Relaxed structures from a DFT study of these cases:
- Pt on Si's site with added H near the interface of Si4O5N2 on Si(001)
- Pt on Si's site near the interface of Si4O5N2 on Si(001)

They can include metastable forms and reference structures, such as a clean host or a free molecule. Learned potentials proposed many of the starting structures, and made any amorphous part.

A periodic cell (H7N22O54PtSi153, charge +1), relaxed in r2SCAN:
237
Lattice="11.5491 0 0 0 11.5491 0 -0.5436 -0.5228 28.8671" pbc="T T T"
O 10.909 7.303 0.176
O 3.296 11.34 0.326
O 0.388 11.364 0.304
Si 10.294 11.428 0.497
Si 9.292 3.852 0.573
O 5.134 6.031 0.593
Si 4.939 11.259 0.621
Si 2.192 3.561 0.651
Si 4.561 7.543 0.653
Si 5.195 3.286 0.827
Si 9.461 7.457 1.008
Si 2.26 7.6 1.011
Si 1.838 11.363 1.12
Si 9.549 1.799 1.811
O 5.534 8.077 1.849
Si 5.458 5.243 2.034
Si 1.779 5.535 2.014
Si 9.539 9.592 1.957
Si 5.476 1.463 2.139
Si 1.825 1.839 2.236
Si 9.364 5.526 2.231
Si 5.519 9.672 2.284
Si 1.805 9.434 2.377
Si 7.572 1.735 3.262
Si 11.336 1.874 3.411
Si 7.373 5.622 3.411
Si 11.389 5.572 3.423
Si 7.602 9.668 3.383
Si 3.632 5.572 3.499
Si 11.323 9.472 3.51
Si 3.685 1.738 3.63
Si 3.674 9.582 3.738
Si 7.476 3.67 4.727
Si 7.479 7.626 4.695
Si 7.564 -0.05 4.814
Si 11.343 -0.085 4.781
Si 11.336 7.513 4.805
Si 3.679 3.703 4.912
Si 11.354 3.721 4.86
Si 3.68 7.526 4.866
Si 3.622 -0.086 5.05
Si 9.384 7.551 6.127
Si 1.646 -0.094 6.249
Si 5.64 -0.102 6.216
Si 9.454 -0.086 6.19
Si 1.723 3.702 6.23
Si 5.626 3.694 6.209
Si 9.385 3.727 6.162
Si 1.716 7.551 6.176
Si 5.622 7.575 6.175
Si 5.629 5.649 7.545
Si 9.39 5.66 7.544
Si 1.684 9.492 7.522
Si 5.596 9.5 7.539
Si 9.417 9.495 7.499
Si 1.696 1.804 7.606
Si 5.606 1.791 7.585
Si 9.421 1.818 7.563
Si 1.72 5.649 7.57
Si 3.657 1.789 8.904
Si 7.506 1.781 8.947
Si 11.329 1.818 8.942
Si 3.677 5.652 8.901
Si 11.332 5.657 8.92
Si 3.626 9.52 8.852
Si 7.511 9.509 8.905
Si 11.33 9.507 8.886
Si 7.501 5.659 8.957
Si 3.629 7.62 10.23
Si 3.629 -0.136 10.251
Si 7.494 -0.15 10.319
Si 11.32 -0.129 10.27
Si -0.195 3.728 10.292
Si 3.667 3.706 10.256
Si 7.506 3.707 10.276
Si 7.498 7.62 10.295
Si 11.343 7.618 10.262
Si 1.709 -0.108 11.615
Si 1.756 3.706 11.632
Si 5.582 3.708 11.624
Si 9.421 3.665 11.62
Si 1.727 7.603 11.633
Si 9.438 7.623 11.633
Si 5.519 7.691 11.621
Si 5.514 -0.139 11.655
Si 9.426 -0.143 11.681
Si 5.542 5.719 12.846
Si 9.472 5.63 12.852
Si 1.719 1.787 13.031
Si 5.557 1.778 13.007
Si 9.431 1.771 13.048
Si 1.744 5.641 12.965
Si 1.842 9.564 13.001
Si 9.423 9.505 13.073
Si 5.491 9.575 13.14
Si 7.51 5.781 14.061
Si -0.217 5.457 14.259
Si 3.701 5.701 14.291
Si -0.193 1.718 14.433
Si 7.475 1.711 14.376
Si 3.652 1.812 14.394
Si -0.129 9.44 14.391
Si 7.491 9.619 14.54
Pt 3.591 9.334 14.59
Si 7.339 3.841 15.279
Si -0.124 7.385 15.532
Si 7.516 7.54 15.623
Si 3.61 3.813 15.749
Si -0.194 -0.227 15.805
Si 3.732 -0.121 15.761
Si -0.271 3.615 15.832
H 4.4 8.978 16.05
Si 7.62 -0.026 16.059
Si 3.794 7.361 16.062
Si 9.068 3.854 16.757
Si 5.646 4.377 16.807
Si 9.491 7.083 16.799
Si 1.746 0.115 17.027
H 1.823 1.618 17.003
Si 5.837 6.695 17.029
Si 1.643 6.872 16.98
Si 1.696 4.346 17.078
Si 5.582 -0.073 17.309
N 9.295 5.421 17.425
Si 9.68 -0.055 17.49
O 8.312 2.738 17.771
O 5.352 10.074 18.193
O 1.332 7.836 18.268
N 5.654 1.303 18.428
O 6.041 3.893 18.357
N 9.783 7.619 18.434
O 10.242 1.105 18.536
O 9.474 10.213 18.465
Si 6.918 2.549 18.61
O 1.989 3.677 18.55
O 6.315 6.888 18.573
Si 9.716 5.99 18.968
Si 1.851 -0.082 19.38
Si 9.392 8.921 19.442
O 11.155 5.431 19.468
N 3.567 -0.131 19.611
O 3.411 8.64 19.553
Si 4.43 9.909 19.552
Si 1.804 8.357 19.725
Si 4.548 1.292 19.802
N 1.051 1.461 19.943
Si 7.166 7.023 19.947
Si 10.87 1.308 20.041
Si 1.933 3.012 20.038
N 7.807 8.636 20.03
O 7.43 2.267 20.105
N 1.193 9.974 20.086
N 8.513 5.894 20.153
N 3.493 2.496 20.573
O 1.371 7.077 20.707
O 7.567 -0.335 20.813
Si 0.456 5.676 20.839
O 10.377 9.014 20.779
O 5.416 9.677 20.807
O 10.6 -0.02 20.91
O 10.158 2.493 20.895
O 1.336 4.266 20.976
H 6.167 6.809 20.992
Si 7.019 9.715 21.084
Si 7.064 1.151 21.247
Si -0.104 10.187 21.207
N 5.382 1.136 21.348
Si 9.032 5.621 21.764
N 10.764 5.845 22.05
H 2.92 0.497 22.094
Si 3.894 1.592 22.085
O 8.628 4.132 22.244
Si 9.268 2.653 22.272
O 8.017 1.624 22.461
O 8.112 6.683 22.572
O 7.316 9.252 22.617
O 0.531 10.384 22.692
Si 7.233 7.799 23.337
O 5.645 7.413 23.379
O 3.957 2.041 23.649
O 10.202 2.432 23.559
Si 10.97 6.155 23.74
H 1.238 4.693 23.778
O 10.808 7.742 24.079
Si 1.012 10.895 24.186
N 0.871 5.459 24.328
O 3.228 8.09 24.343
O 2.523 -0.068 24.374
H 7.08 4.368 24.354
O 9.65 5.529 24.471
O 0.07 0.562 24.664
Si 4.707 7.508 24.697
Si 3.587 1.04 24.924
N 7.84 7.743 24.936
Si 10.492 1.673 24.954
N 0.88 9.485 25.137
N 7.111 4.95 25.18
Si 8.388 6.079 25.334
O 4.922 0.276 25.427
O 4.598 6.025 25.383
Si 10.906 8.757 25.35
O 9.79 9.919 25.43
O 9.205 0.928 25.595
Si 2.2 8.505 25.551
N 5.38 8.619 25.827
O 10.984 2.805 25.985
Si 1.354 5.555 25.984
Si 7.061 8.832 26.043
N 7.273 10.554 26.026
O 3.03 1.955 26.136
Si 5.732 5.144 26.175
O 1.813 7.083 26.23
Si 8.9 11.021 26.239
O 2.479 4.474 26.41
Si 5.937 -0.077 26.66
O 10.876 7.92 26.729
O 2.962 9.389 26.657
N 5.097 3.671 26.799
Si 3.404 3.288 27.019
N 0.008 5.264 27.027
N 8.87 6.153 26.959
Si 4.455 9.107 27.175
O 6.497 1.3 27.311
Si -0.398 3.625 27.358
O 6.29 6.037 27.425
Si 10.458 6.518 27.439
O 7.454 8.385 27.562
O 9.224 11.024 27.833
Si 6.082 2.755 27.93
N 5.099 10.546 27.886
Si 7.622 6.798 27.955
O 0.723 2.829 28.196
O 4.375 7.897 28.227
O 9.898 3.608 28.346
O 7.433 3.457 28.475
H 1.196 7.332 28.526
N 3.189 2.986 28.735

A periodic cell (H7N22O54PtSi153, charge +2, net moment 1 μB), relaxed in r2SCAN:
237
Lattice="11.5491 0 0 0 11.5491 0 -0.5436 -0.5228 28.8671" pbc="T T T"
O 10.911 7.303 0.169
O 3.3 11.341 0.318
O 0.391 11.364 0.297
Si 10.296 11.427 0.482
Si 2.194 3.558 0.637
Si 9.292 3.852 0.561
O 5.136 6.031 0.582
Si 4.563 7.544 0.642
Si 4.943 11.259 0.608
Si 5.199 3.283 0.814
Si 9.461 7.457 0.997
Si 2.261 7.603 0.995
Si 1.841 11.364 1.109
Si 9.55 1.798 1.8
O 5.533 8.078 1.842
Si 9.54 9.593 1.946
Si 5.46 5.242 2.02
Si 1.78 5.536 1.996
Si 5.481 1.462 2.131
Si 1.826 1.839 2.227
Si 9.365 5.526 2.219
Si 5.52 9.672 2.276
Si 1.808 9.433 2.367
Si 7.576 1.735 3.251
Si 11.337 1.874 3.397
Si 7.375 5.625 3.397
Si 11.392 5.574 3.403
Si 7.605 9.672 3.373
Si 3.632 5.574 3.48
Si 11.324 9.476 3.496
Si 3.688 1.737 3.617
Si 3.674 9.585 3.729
Si 7.479 3.674 4.713
Si 7.481 7.629 4.681
Si 11.345 -0.083 4.772
Si 7.567 -0.048 4.805
Si 11.358 3.725 4.842
Si 3.681 7.525 4.85
Si 11.342 7.513 4.787
Si 3.679 3.706 4.894
Si 3.627 -0.083 5.044
Si 9.392 3.736 6.141
Si 9.39 7.552 6.106
Si 1.648 -0.089 6.239
Si 5.646 -0.097 6.21
Si 9.457 -0.081 6.183
Si 1.726 3.707 6.212
Si 5.625 3.702 6.187
Si 1.718 7.554 6.16
Si 5.623 7.575 6.156
Si 9.425 1.832 7.546
Si 5.627 5.652 7.528
Si 9.396 5.665 7.527
Si 1.689 9.493 7.507
Si 5.598 9.497 7.522
Si 9.422 9.491 7.483
Si 1.7 1.812 7.591
Si 5.606 1.807 7.569
Si 1.724 5.652 7.554
Si 3.63 9.519 8.835
Si 3.661 1.802 8.89
Si 7.509 1.816 8.925
Si 11.334 1.838 8.925
Si 3.678 5.658 8.888
Si 7.502 5.66 8.934
Si 11.338 5.662 8.904
Si 7.514 9.494 8.884
Si 11.335 9.508 8.872
Si 3.636 -0.133 10.224
Si 7.498 -0.136 10.248
Si 11.317 -0.117 10.239
Si 3.672 3.717 10.249
Si 3.629 7.624 10.221
Si 11.343 7.619 10.25
Si -0.189 3.74 10.286
Si 7.512 3.733 10.281
Si 7.498 7.603 10.283
Si 1.716 -0.087 11.579
Si 5.543 -0.129 11.595
Si 9.404 -0.12 11.617
Si 1.761 3.722 11.626
Si 5.58 3.727 11.624
Si 9.435 3.698 11.627
Si 1.73 7.603 11.63
Si 9.44 7.608 11.62
Si 5.516 7.667 11.617
Si 9.509 5.649 12.9
Si 5.51 5.716 12.888
Si 1.733 1.791 13.006
Si 5.588 1.766 12.961
Si 9.407 1.774 13.006
Si 1.76 5.649 12.972
Si 9.365 9.53 12.989
Si 1.772 9.582 12.961
Si 5.563 9.587 13.076
Si 7.511 5.8 14.053
Si 3.693 1.773 14.337
Si -0.152 5.5 14.328
Si -0.219 9.505 14.29
Si -0.214 1.727 14.358
Si 7.473 1.734 14.373
Si 3.657 5.719 14.369
Pt 3.653 9.416 14.434
Si 7.505 9.632 14.527
Si 7.331 3.873 15.28
Si -0.184 7.512 15.506
Si 7.511 7.554 15.611
Si -0.242 -0.192 15.75
Si 3.774 -0.16 15.724
Si 3.671 3.735 15.709
Si 11.234 3.573 15.798
Si 3.862 7.578 15.928
Si 7.617 -0.016 16.044
Si 9.052 3.866 16.763
Si 5.635 4.411 16.822
Si 9.472 7.109 16.811
Si 1.696 7.974 16.805
H 1.708 9.58 16.866
Si 1.736 -0.24 16.971
H 1.8 1.676 16.962
Si 1.738 3.248 16.976
Si 5.808 6.759 17.02
Si 5.592 -0.081 17.313
N 9.323 5.434 17.41
Si 9.668 -0.052 17.48
O 8.302 2.75 17.772
O 5.363 10.069 18.195
N 5.648 1.307 18.421
O 6.037 3.91 18.359
N 9.796 7.627 18.436
O 1.356 7.696 18.361
O 10.24 1.108 18.515
O 1.974 3.615 18.546
O 9.487 10.211 18.45
Si 6.908 2.559 18.613
O 6.326 6.914 18.552
Si 9.741 5.993 18.966
Si 1.854 -0.113 19.389
Si 9.394 8.925 19.443
O 11.168 5.43 19.472
N 3.568 -0.143 19.588
O 3.421 8.631 19.561
Si 4.442 9.899 19.554
Si 4.552 1.278 19.804
Si 1.827 8.315 19.79
N 1.054 1.42 19.91
Si 7.175 7.023 19.938
Si 10.865 1.29 20.026
N 7.809 8.638 20.022
O 7.425 2.266 20.101
Si 1.935 2.974 20.057
N 8.521 5.892 20.135
N 1.203 9.947 20.097
N 3.493 2.47 20.584
O 7.576 -0.34 20.798
Si 0.461 5.654 20.849
O 1.387 7.057 20.777
O 10.379 9.003 20.779
O 5.422 9.677 20.811
O 10.596 -0.041 20.885
O 10.171 2.478 20.884
O 1.338 4.236 20.966
H 6.166 6.8 20.97
Si 7.027 9.713 21.085
Si 7.073 1.143 21.243
Si -0.106 10.175 21.213
N 5.389 1.116 21.342
Si 9.033 5.612 21.754
N 10.764 5.824 22.049
H 2.941 0.461 22.092
Si 3.905 1.565 22.093
O 8.628 4.12 22.221
Si 9.277 2.646 22.264
O 8.03 1.613 22.452
O 8.11 6.677 22.553
O 7.328 9.247 22.613
O 0.529 10.392 22.689
Si 7.238 7.791 23.331
O 5.649 7.412 23.366
O 10.215 2.428 23.546
O 3.961 2.028 23.648
Si 10.97 6.144 23.738
H 1.208 4.653 23.796
O 10.812 7.732 24.071
Si 1.013 10.893 24.19
N 0.872 5.449 24.323
O 3.231 8.089 24.331
O 2.526 -0.075 24.371
H 7.082 4.356 24.35
O 9.646 5.519 24.46
O 0.076 0.563 24.666
Si 4.709 7.505 24.685
Si 3.588 1.03 24.927
Si 10.494 1.673 24.948
N 7.845 7.734 24.927
N 0.881 9.478 25.129
N 7.11 4.943 25.172
Si 8.388 6.069 25.329
Si 10.907 8.749 25.341
O 4.926 0.268 25.422
O 4.599 6.022 25.371
O 9.794 9.915 25.415
Si 2.204 8.501 25.541
O 9.205 0.925 25.579
N 5.384 8.615 25.816
O 10.978 2.809 25.975
Si 1.356 5.551 25.978
Si 7.065 8.827 26.033
N 7.278 10.549 26.015
O 3.03 1.948 26.133
Si 5.731 5.141 26.165
O 1.815 7.08 26.219
Si 8.904 11.018 26.223
O 2.481 4.47 26.404
O 2.965 9.386 26.648
Si 5.945 -0.082 26.652
O 10.875 7.916 26.721
N 5.098 3.667 26.789
Si 3.406 3.284 27.011
N 0.012 5.263 27.024
N 8.872 6.145 26.953
Si 4.459 9.105 27.163
O 6.504 1.296 27.301
Si -0.396 3.624 27.351
O 6.289 6.034 27.415
Si 10.459 6.514 27.432
O 7.457 8.381 27.552
O 9.231 11.024 27.818
Si 6.086 2.751 27.916
Si 7.621 6.794 27.945
N 5.104 10.542 27.878
O 0.726 2.821 28.184
O 4.379 7.898 28.219
O 9.903 3.607 28.343
O 7.434 3.456 28.464
H 1.194 7.343 28.513
N 3.192 2.982 28.728

A periodic cell (H7N22O54PtSi153, charge +3), relaxed in r2SCAN:
237
Lattice="11.5491 0 0 0 11.5491 0 -0.5436 -0.5228 28.8671" pbc="T T T"
O 10.911 7.301 0.168
O 3.301 11.343 0.338
O 0.387 11.362 0.312
Si 10.29 11.427 0.476
Si 2.196 3.553 0.626
Si 9.291 3.852 0.553
O 5.144 6.028 0.588
Si 4.571 7.542 0.639
Si 4.947 11.266 0.601
Si 5.203 3.279 0.8
Si 9.459 7.453 0.987
Si 2.265 7.597 0.987
Si 1.838 11.363 1.112
Si 9.545 1.798 1.802
O 5.542 8.084 1.837
Si 9.532 9.587 1.946
Si 5.466 5.238 2.022
Si 1.782 5.532 2
Si 5.487 1.467 2.139
Si 1.823 1.844 2.236
Si 9.365 5.524 2.218
Si 5.522 9.67 2.287
Si 1.804 9.418 2.371
Si 7.581 1.731 3.256
Si 11.332 1.872 3.396
Si 7.382 5.617 3.4
Si 11.392 5.567 3.398
Si 7.606 9.671 3.382
Si 3.634 5.562 3.477
Si 11.316 9.479 3.493
Si 3.689 1.73 3.615
Si 3.666 9.579 3.73
Si 7.481 3.669 4.72
Si 7.484 7.625 4.684
Si 11.345 -0.087 4.777
Si 7.571 -0.05 4.814
Si 11.356 3.722 4.846
Si 11.346 7.507 4.785
Si 3.678 3.7 4.9
Si 3.685 7.513 4.853
Si 3.63 11.457 5.048
Si 9.395 3.73 6.146
Si 9.394 7.55 6.105
Si 1.648 -0.091 6.24
Si 5.648 -0.101 6.214
Si 9.459 -0.083 6.19
Si 1.725 3.703 6.212
Si 5.627 3.696 6.189
Si 1.719 7.551 6.156
Si 5.626 7.57 6.156
Si 5.624 5.647 7.529
Si 9.397 5.66 7.526
Si 1.693 9.489 7.508
Si 5.601 9.492 7.524
Si 9.426 9.487 7.486
Si 1.7 1.806 7.595
Si 5.606 1.803 7.573
Si 9.427 1.827 7.555
Si 1.724 5.647 7.554
Si 3.633 9.513 8.833
Si 3.661 1.801 8.892
Si 7.508 1.812 8.928
Si 11.339 1.835 8.931
Si 3.677 5.655 8.886
Si 7.501 5.658 8.93
Si 11.336 5.657 8.9
Si 7.517 9.49 8.884
Si 11.339 9.503 8.872
Si 3.636 -0.139 10.221
Si 7.497 -0.14 10.249
Si 11.319 -0.124 10.245
Si 3.669 3.714 10.249
Si 3.627 7.618 10.219
Si 11.341 7.611 10.245
Si -0.187 3.738 10.287
Si 7.511 3.732 10.279
Si 7.499 7.599 10.281
Si 1.724 -0.092 11.582
Si 5.542 -0.13 11.593
Si 9.403 -0.121 11.618
Si 1.762 3.719 11.629
Si 5.579 3.727 11.622
Si 9.433 3.698 11.624
Si 1.725 7.589 11.618
Si 9.44 7.606 11.617
Si 5.516 7.663 11.611
Si 9.511 5.647 12.898
Si 5.512 5.716 12.885
Si 1.761 9.559 12.949
Si 1.732 1.786 13.008
Si 5.588 1.765 12.958
Si 9.405 1.777 13.004
Si 1.76 5.646 12.973
Si 9.36 9.529 12.988
Si 5.561 9.578 13.074
Si 7.513 5.802 14.05
Si 3.696 1.772 14.336
Si -0.153 5.498 14.329
Si -0.223 9.504 14.29
Si -0.218 1.726 14.357
Si 7.47 1.739 14.374
Si 3.659 5.731 14.366
Pt 3.648 9.439 14.432
Si 7.501 9.635 14.53
Si 7.33 3.879 15.28
Si -0.19 7.511 15.505
Si 7.51 7.556 15.606
Si -0.241 -0.19 15.747
Si 3.783 -0.156 15.749
Si 3.671 3.741 15.708
Si 11.23 3.573 15.798
Si 3.863 7.601 15.924
Si 7.616 -0.011 16.044
Si 9.049 3.869 16.767
Si 5.631 4.42 16.824
Si 9.468 7.111 16.813
Si 1.685 7.992 16.807
H 1.692 9.588 16.862
Si 1.732 -0.223 16.978
H 1.804 1.673 16.953
Si 1.736 3.25 16.975
Si 5.806 6.772 17.019
Si 5.601 -0.073 17.329
N 9.322 5.437 17.409
Si 9.671 -0.05 17.481
O 8.299 2.755 17.774
O 5.369 10.075 18.203
N 5.649 1.317 18.427
O 6.036 3.919 18.357
N 9.793 7.63 18.434
O 1.364 7.695 18.36
O 9.485 10.213 18.447
O 10.243 1.112 18.512
O 1.977 3.61 18.543
O 6.331 6.924 18.546
Si 6.907 2.569 18.621
Si 9.741 5.997 18.968
Si 1.856 -0.11 19.399
Si 9.392 8.928 19.444
O 11.168 5.434 19.469
N 3.569 -0.14 19.589
O 3.425 8.634 19.56
Si 4.444 9.902 19.561
Si 4.551 1.283 19.811
Si 1.831 8.317 19.792
N 1.054 1.422 19.912
Si 7.174 7.029 19.939
Si 10.864 1.292 20.027
N 7.808 8.644 20.024
O 7.422 2.277 20.108
Si 1.935 2.977 20.059
N 8.519 5.896 20.134
N 1.204 9.947 20.096
N 3.493 2.474 20.586
O 7.574 -0.333 20.797
Si 0.461 5.657 20.847
O 1.387 7.059 20.776
O 10.38 9.003 20.776
O 5.423 9.681 20.818
O 10.595 -0.041 20.881
O 10.169 2.479 20.882
O 1.337 4.239 20.962
H 6.161 6.802 20.966
Si 7.028 9.719 21.089
Si 7.072 1.148 21.248
Si -0.107 10.175 21.213
N 5.388 1.12 21.348
Si 9.032 5.614 21.753
N 10.764 5.827 22.046
H 2.938 0.467 22.095
Si 3.904 1.57 22.098
O 8.627 4.122 22.22
Si 9.277 2.649 22.263
O 8.03 1.615 22.456
O 8.11 6.679 22.553
O 7.332 9.252 22.615
O 0.527 10.391 22.689
Si 7.239 7.794 23.329
O 5.649 7.417 23.364
O 10.218 2.432 23.543
O 3.959 2.03 23.653
Si 10.971 6.144 23.735
H 1.223 4.665 23.787
O 10.81 7.731 24.071
Si 1.011 10.893 24.188
H 7.081 4.357 24.345
N 0.873 5.45 24.321
O 3.23 8.092 24.332
O 2.524 -0.078 24.372
O 9.649 5.517 24.46
O 0.074 0.562 24.666
Si 4.708 7.508 24.68
Si 3.586 1.027 24.925
Si 10.493 1.673 24.942
N 7.844 7.733 24.927
N 0.879 9.479 25.13
N 7.111 4.941 25.169
Si 8.389 6.068 25.324
Si 10.906 8.749 25.339
O 4.923 0.266 25.424
O 4.597 6.024 25.368
O 9.792 9.914 25.414
Si 2.202 8.502 25.541
O 9.202 0.926 25.575
N 5.383 8.616 25.816
O 10.974 2.807 25.975
Si 1.357 5.553 25.974
Si 7.065 8.825 26.031
N 7.278 10.547 26.017
O 3.028 1.943 26.137
Si 5.731 5.143 26.157
O 1.816 7.081 26.223
Si 8.904 11.019 26.216
O 2.481 4.471 26.406
Si 5.947 -0.082 26.646
O 10.873 7.917 26.723
O 2.962 9.386 26.653
N 5.098 3.667 26.784
Si 3.406 3.283 27
N 0.013 5.263 27.023
N 8.871 6.141 26.951
Si 4.458 9.104 27.159
O 6.508 1.293 27.299
Si -0.396 3.625 27.345
O 6.285 6.03 27.414
Si 10.458 6.514 27.427
O 7.455 8.379 27.553
O 9.234 11.027 27.814
Si 6.089 2.751 27.901
Si 7.619 6.791 27.937
N 5.103 10.543 27.878
O 0.725 2.82 28.18
O 4.381 7.903 28.223
O 9.91 3.607 28.349
O 7.434 3.457 28.459
H 1.195 7.34 28.507
N 3.194 2.979 28.726

A periodic cell (H7N22O54PtSi153, charge +1), relaxed in r2SCAN:
237
Lattice="11.5491 0 0 0 11.5491 0 -0.5436 -0.5228 28.8671" pbc="T T T"
O 10.911 7.309 0.171
O 3.295 11.342 0.308
O 0.388 11.366 0.289
Si 10.294 11.43 0.484
Si 2.194 3.56 0.635
Si 9.293 3.854 0.567
O 5.126 6.034 0.575
Si 4.556 7.547 0.64
Si 4.937 11.26 0.609
Si 5.2 3.287 0.818
Si 9.461 7.462 1.002
Si 2.255 7.61 0.998
Si 1.838 11.367 1.106
Si 9.547 1.8 1.799
O 5.53 8.081 1.835
Si 9.537 9.599 1.947
Si 5.455 5.25 2.018
Si 1.775 5.54 1.99
Si 5.475 1.463 2.128
Si 1.823 1.842 2.223
Si 9.36 5.53 2.22
Si 5.516 9.675 2.273
Si 1.804 9.442 2.368
Si 7.569 1.74 3.249
Si 11.334 1.879 3.398
Si 7.366 5.633 3.392
Si 11.389 5.579 3.403
Si 7.598 9.677 3.371
Si 3.626 5.579 3.478
Si 11.321 9.481 3.5
Si 3.683 1.743 3.617
Si 3.672 9.59 3.729
Si 7.468 3.682 4.704
Si 7.474 7.634 4.68
Si 11.339 -0.077 4.773
Si 7.561 -0.042 4.803
Si 11.352 3.731 4.84
Si 3.674 7.531 4.849
Si 11.334 7.518 4.788
Si 3.673 3.713 4.891
Si 3.621 -0.077 5.043
Si 9.377 3.747 6.131
Si 9.382 7.556 6.107
Si 1.643 -0.083 6.24
Si 5.64 -0.089 6.211
Si 9.449 -0.074 6.182
Si 1.719 3.714 6.21
Si 5.619 3.711 6.185
Si 1.711 7.558 6.161
Si 5.616 7.581 6.157
Si 9.41 1.849 7.535
Si 5.622 5.658 7.53
Si 9.385 5.668 7.527
Si 1.68 9.498 7.508
Si 5.591 9.504 7.523
Si 9.412 9.496 7.48
Si 1.692 1.821 7.589
Si 5.601 1.817 7.568
Si 1.717 5.657 7.555
Si 3.622 9.528 8.837
Si 3.654 1.813 8.886
Si 7.504 1.822 8.927
Si 11.314 1.856 8.91
Si 3.671 5.666 8.889
Si 7.495 5.667 8.94
Si 11.327 5.67 8.905
Si 7.507 9.5 8.886
Si 11.322 9.514 8.868
Si 3.625 -0.117 10.219
Si 11.293 -0.095 10.213
Si 3.621 7.63 10.222
Si 7.484 -0.131 10.253
Si 3.667 3.725 10.251
Si 7.506 3.737 10.288
Si -0.192 3.75 10.289
Si 7.487 7.611 10.29
Si 11.34 7.625 10.25
Si 1.678 -0.059 11.538
Si 5.53 -0.136 11.597
Si 9.398 -0.125 11.615
Si 1.761 3.741 11.635
Si 5.574 3.731 11.634
Si 9.433 3.7 11.632
Si 1.721 7.636 11.63
Si 9.435 7.613 11.62
Si 5.505 7.674 11.624
Si 5.5 5.722 12.898
Si 9.506 5.654 12.905
Si 1.813 9.646 12.925
Si 1.732 1.797 12.996
Si 5.579 1.761 12.962
Si 9.408 1.768 13.005
Si 1.77 5.677 12.978
Si 9.37 9.527 13.001
Si 5.504 9.593 13.087
Si 7.507 5.797 14.059
Si 3.686 1.754 14.344
Si -0.147 5.511 14.326
Si -0.188 9.513 14.27
Si -0.209 1.728 14.356
Si 7.473 1.722 14.366
Si 3.662 5.745 14.398
Pt 3.608 9.36 14.445
Si 7.483 9.621 14.516
Si 7.338 3.858 15.276
Si -0.166 7.525 15.507
Si 7.503 7.549 15.625
Si -0.239 -0.197 15.745
Si 3.769 -0.204 15.703
Si 3.674 3.731 15.7
Si 11.246 3.578 15.793
Si 7.613 -0.031 16.04
Si 3.912 7.601 15.989
Si 9.063 3.862 16.755
Si 5.644 4.387 16.816
Si 9.48 7.112 16.804
Si 1.725 7.937 16.819
H 1.699 9.565 16.893
Si 1.738 -0.286 16.964
H 1.809 1.681 16.971
Si 1.75 3.244 16.973
Si 5.815 6.721 17.043
Si 5.581 -0.099 17.296
N 9.331 5.433 17.408
Si 9.667 -0.058 17.469
O 8.314 2.745 17.768
O 5.367 10.055 18.198
N 5.655 1.289 18.415
O 6.041 3.887 18.36
N 9.802 7.622 18.437
O 1.345 7.694 18.375
O 10.243 1.101 18.512
O 1.974 3.622 18.548
O 9.492 10.209 18.453
Si 6.917 2.541 18.601
O 6.338 6.874 18.576
Si 9.749 5.99 18.962
Si 1.857 -0.12 19.376
Si 9.399 8.922 19.44
O 11.175 5.427 19.477
N 3.571 -0.151 19.589
O 3.422 8.624 19.573
Si 4.445 9.892 19.552
Si 4.558 1.27 19.793
Si 1.827 8.312 19.797
N 1.059 1.417 19.905
Si 7.188 7.01 19.947
Si 10.87 1.287 20.017
Si 1.94 2.971 20.05
N 7.816 8.629 20.024
O 7.438 2.249 20.091
N 8.537 5.886 20.142
N 1.208 9.945 20.106
N 3.498 2.463 20.578
O 7.583 -0.351 20.804
O 1.392 7.053 20.79
O 10.38 9.004 20.783
O 5.425 9.67 20.813
O 10.599 -0.038 20.886
O 10.178 2.476 20.88
Si 0.47 5.649 20.85
O 1.346 4.23 20.971
H 6.189 6.795 20.992
Si 7.03 9.703 21.082
Si 7.079 1.134 21.235
Si -0.104 10.176 21.212
N 5.395 1.112 21.337
Si 9.045 5.604 21.756
H 2.948 0.454 22.09
Si 3.91 1.56 22.083
N 10.774 5.816 22.055
O 8.638 4.113 22.227
Si 9.284 2.637 22.257
O 8.034 1.607 22.446
O 8.124 6.666 22.564
O 7.331 9.237 22.612
O 0.521 10.398 22.695
Si 7.244 7.782 23.33
O 5.654 7.402 23.369
O 10.222 2.415 23.541
O 3.965 2.025 23.639
Si 10.976 6.141 23.741
H 1.239 4.674 23.789
O 10.813 7.73 24.07
Si 1.013 10.895 24.192
N 0.879 5.451 24.328
O 3.234 8.082 24.33
O 2.527 -0.074 24.37
H 7.091 4.352 24.354
O 9.656 5.516 24.47
O 0.081 0.564 24.684
Si 4.713 7.501 24.686
Si 3.592 1.032 24.921
N 7.848 7.732 24.929
Si 10.494 1.672 24.95
N 0.883 9.476 25.127
N 7.116 4.941 25.174
Si 8.394 6.068 25.333
Si 10.909 8.748 25.34
O 4.928 0.269 25.419
O 4.604 6.018 25.373
O 9.795 9.915 25.414
Si 2.207 8.5 25.539
O 9.203 0.922 25.575
N 5.385 8.614 25.814
O 10.963 2.815 25.977
Si 1.361 5.553 25.984
Si 7.066 8.825 26.032
N 7.277 10.547 26.013
O 3.034 1.953 26.125
Si 5.736 5.139 26.168
O 1.82 7.082 26.224
Si 8.903 11.016 26.224
O 2.487 4.472 26.405
O 2.969 9.392 26.639
Si 5.944 -0.082 26.652
O 10.878 7.915 26.719
N 5.103 3.665 26.789
Si 3.409 3.284 27.012
N 0.015 5.265 27.026
N 8.875 6.146 26.957
Si 4.46 9.106 27.162
O 6.503 1.295 27.3
Si -0.395 3.626 27.354
O 6.293 6.034 27.416
Si 10.462 6.516 27.436
O 7.458 8.381 27.551
O 9.228 11.023 27.816
Si 6.088 2.751 27.921
Si 7.624 6.795 27.949
N 5.104 10.542 27.875
O 0.733 2.821 28.173
O 4.373 7.896 28.211
O 9.912 3.614 28.355
O 7.443 3.454 28.454
H 1.193 7.352 28.514
N 3.194 2.982 28.725
